First-principles data

Formula & System & Method & d(Ti–As) for the 4 closest As atoms [Å] & Harmonic titanium–arsenic stretch constant for the 4 closest arsenic atoms [eV/Å²] \\
\hline
B3 aluminum arsenide & titanium substituting for aluminum, charge +1 & DFT (PBEsol) & 2.46 & 7.3 \\